Ga dangling bond (backed by two As and one O) with added H near the interface of Al2O3 on Ga-terminated GaAs(001), 0.5 Å from interface 2 on the GaAs side, bottom cation-terminated GaAs(001) surface in contact with Al2O3
functional: DFT-HSE06
remark: one site in one model; a lower structure may be missing; not checked against measurements
binding energy (positive if bound) relative to interstitial H 8.1 Å into the GaAs (Fermi level at the VBM of GaAs): 0.90 eV
binding energy (positive if bound) relative to interstitial H 8.1 Å into the GaAs (Fermi level at mid-gap of GaAs): 2.15 eV
binding energy (positive if bound) relative to interstitial H 8.1 Å into the GaAs (Fermi level at the CBM of GaAs): 1.91 eV